First-principles data

We ran MS0 on the point defect Cr_Fe (next to 4 Fe, 4 Mn and 4 Ni) in intermetallic MnFe2Ni2 (#123) (12.5% Cr) and found that its max. atomic spin moment ms is 3.633 Bohr magnetons.
When the (10-10) face of manganese platinum fluoride MnPtF6 (#148) (7.6 Å film) is calculated with PBEsol (remark: not the ground state), the max. atomic spin moment ms is 3.823 Bohr magnetons.
When Ba2CrO3F (#129) is calculated with WC, the max. atomic spin moment ms is 2.714 Bohr magnetons.
When the barium vanadium oxide Ba2V3O9 (#4) is calculated with r²SCAN, the max. atomic spin moment ms is 0.769 Bohr magnetons.
We ran r²SCAN on H8Mn4P4SO19 (#1) (remark: not the ground state) and found that its max. atomic spin moment ms is 3.778 Bohr magnetons.
We ran vdW-DF-cx on BaCu3O4 (Cmmm) and found that its max. atomic spin moment ms is 0.009 Bohr magnetons.
We ran LDA on the manganese selenide MnSe (#129) and found that its max. atomic spin moment ms is 4.257 Bohr magnetons.
When a (001)-oriented intermetallic MnIr4 surface (#87) (3.8 Å film) is calculated with PBEsol (remark: not the ground state), the max. atomic spin moment ms is 3.483 Bohr magnetons.
When the (11-20) surface of AcCuF6 (R-3m) (7.1 Å film) is calculated with vdW-DF2, the max. atomic spin moment ms is 1.083 Bohr magnetons.
When a (11-20)-oriented MnSb2O6 surface (#162) (7.8 Å film) is calculated with r2SCAN+rVV10, the max. atomic spin moment ms is 4.385 Bohr magnetons.
We ran r²SCAN on a (001)-oriented Cr2TeO6 surface (#136) (4.6 Å film) and found that its max. atomic spin moment ms is 2.466 Bohr magnetons.
When the (010) face of zinc vanadium oxide ZnVO3 (#63) (5.1 Å film) is calculated with HSEsol, the max. atomic spin moment ms is 0.757 Bohr magnetons.
When the neutral point defect I_i in cesium calcium iodide CsCaI3 (#167) (30-atom cell) is calculated with r²SCAN (remark: doubtful: the cell, or its vacuum, may be too small for this result), the max. atomic spin moment ms is 0.394 Bohr magnetons.
When Ba2OsHO6 (#8) is calculated with WC (remark: not the ground state), the max. atomic spin moment ms is 0.558 Bohr magnetons.
When substitutional vanadium on the Sr site in strontium tin oxide Sr2SnO4 (#64) (8.33% V) is calculated with HSE06 (remark: doubtful: two programs disagree under PBEsol), the max. atomic spin moment ms is 2.243 Bohr magnetons.
When UNCl (#129) is calculated with PBEsol+SOC, the max. atomic spin moment ms is 1.557 Bohr magnetons and the largest single-atom μ_orb (magnitude) is 2.125 Bohr magnetons.
When the (010) face of iron bismuth tin oxide FeBi2SnO6 (#14) (9.0 Å film) is calculated with PBEsol, the max. atomic spin moment ms is 3.336 Bohr magnetons.
When a nanosheet of NiPSe3 (#148) (2 layers) is calculated with r2SCAN+D3(BJ) (remark: not the ground state), the max. atomic spin moment ms is 1.339 Bohr magnetons.
When the point defect Al_Ti in titanium tin sulfide TiSnS4 (#164) (12.5% Al) is calculated with r2SCAN+D3(BJ)-ATM, the max. atomic spin moment ms is 0.103 Bohr magnetons.
We ran PBEsol on intermetallic CeAu4Zn2 (#139) and found that its max. atomic spin moment ms is 0.460 Bohr magnetons.
We ran r²SCAN on the (001) face of barium silver chromium telluride BaAgCrTe3 (#11) (9.5 Å film) and found that its max. atomic spin moment ms is 3.493 Bohr magnetons.
When a nanosheet of CoSeBr (#59) (2 layers) is calculated with HISS (remark: doubtful: the run may have ended in a false, metastable or unconverged electronic or spin state), the max. atomic spin moment ms is 0.689 Bohr magnetons.
When the (11-20) surface of TlCrOsO6 (P312) (7.6 Å film) is calculated with HSE06, the max. atomic spin moment ms is 1.767 Bohr magnetons.
When the barium cobalt oxide BaCoO2 (#152) is calculated with PBEsol+U+SOC, the max. atomic spin moment ms is 2.719 Bohr magnetons and the largest single-atom μ_orb (magnitude) is 0.181 Bohr magnetons.
We ran MGGAC on the indium cadmium titanium chloride InCdTiCl6 (#149) and found that its max. atomic spin moment ms is 0.926 Bohr magnetons.
We ran r2SCAN-L on a neutral H interstitial in FrTl2F7 (Cmmm) (30-atom cell) (remark: doubtful: differences from other cells or methods may come from unequal k-meshes, smearings or other settings) and found that its max. atomic spin moment ms is 0.363 Bohr magnetons.
When the (001) face of gadolinium lutetium oxide GdLuO3 (#62) (8.4 Å film) is calculated with HSE06, the max. atomic spin moment ms is 6.949 Bohr magnetons.
When the manganese fluoride MnF2 (#60) is calculated with PBEsol, the max. atomic spin moment ms is 4.277 Bohr magnetons. When MnF2 (rutile, P42/mnm) is measured, the ordered moment is 5 μB (for Mn).
When the calcium plutonium oxide CaPuO4 (#166) is calculated with HSE06, the max. atomic spin moment ms is 2.369 Bohr magnetons.
When the strontium manganese fluoride SrMnF6 (#166) is calculated with HSE06, the max. atomic spin moment ms is 2.650 Bohr magnetons.
We ran PBEsol on Nb substituting for Si in β-Si3N4 (P63/m) (8.33% Nb) (remark: doubtful: differences from other cells or methods may come from unequal k-meshes, smearings or other settings) and found that its max. atomic spin moment ms is 0.407 Bohr magnetons.
We ran LDA on a nanosheet of PuOI (#129) (1 layer) and found that its max. atomic spin moment ms is 4.646 Bohr magnetons.